Simulation summary

With r²SCAN, we obtain for tetragonal CsRh2P2 [I4/mmm] (element: Rh) a mean screening shift of Rh 3d5/2 of 0.25 eV.